transition-state theory on ωB97M-V//r²SCAN+rVV10 run on amorphous HfO2 with 6.7 OH per 100 Å² of surface, tris(methylcyclopentadienyl)yttrium adsorbed on a full inhibitor layer of butanethiol (bound by BuSH + OH* → C4H9S* + H2O; 3.3 per nm²), less one molecule per cell,, simulation cell cross-section 1.19 nm² (remark: not checked against measurements; one patch of a glass that a learned potential made; with estimated vibrations) finished: activation energy for molecular desorption from the Arrhenius equation at 250 °C = 1.64 eV, log10 of the first-order rate constant for molecular desorption in s⁻¹ at 150 °C = 0.3, log10 of the first-order rate constant for molecular desorption in s⁻¹ at 250 °C = 4.1, log10 of the first-order rate constant for molecular desorption in s⁻¹ at 350 °C = 6.6
optB88-vdW//r²SCAN+rVV10 run on clean W(110), HfCl4 adsorbed on a full inhibitor layer of (tert-butyl)(dimethylamino)dimethylsilane (bound by SiMe2(tBu)(NMe2) → SiC8H20N* + ½ H2; 2.0 per nm²), simulation cell cross-section 1.48 nm² (remark: not checked against measurements; it binds more strongly between the inhibitors) finished: molecular adsorption energy, E(surface + molecule) − E(surface) − E(molecule) = -0.65 eV
transition-state theory on optB88-vdW//r²SCAN+rVV10 run on clean Cu(111), triisobutylaluminium adsorbed, A = 1.48 nm², P = 10 Pa (remark: not checked against measurements) finished: log10(θ) at adsorption-desorption equilibrium for the intact molecule, 250 °C, reactions ignored = 0.0
transition-state theory on rev-vdW-DF2//r²SCAN+rVV10 run on Ru(0001), with a full layer of H in fcc hollows, tetrakis(ethylmethylamido)hafnium adsorbed, 1.01 nm² cell (remark: not checked against measurements; another reaction may be faster; crowded by its periodic images) finished: activation energy for molecular desorption from the Arrhenius equation at 250 °C = 0.98 eV, log10 of the first-order rate constant for molecular desorption in s⁻¹ at 150 °C = 7.7, log10 of the first-order rate constant for molecular desorption in s⁻¹ at 250 °C = 9.9, log10 of the first-order rate constant for molecular desorption in s⁻¹ at 350 °C = 11.4, log10 of the first-order rate constant for molecular desorption in s⁻¹ at 450 °C = 12.5